Computed values

Ca4PtZn3 (Pmm2), (001) surface, ending in Ca over Zn
functional: r²SCAN
vacuum work function: 2.8 eV

InBiS3 (P21/m), substitutional magnesium on the indium site (MgIn)
functional: HSE06
transition level ε(+/−) measured from the VBM: 0.47 eV
transition level ε(+/−) measured down from the CBM: 1.50 eV

DyCo(CN)6 (P63/mmc), (11-20) surface, ending in 2 C over 2 N and DyCoC2N2
functional: r²SCAN
vacuum work function: 4.3 eV

Ba3As14 (P21/c)
functional: r2SCAN+rVV10
calculated electronic band gap: 1.4 eV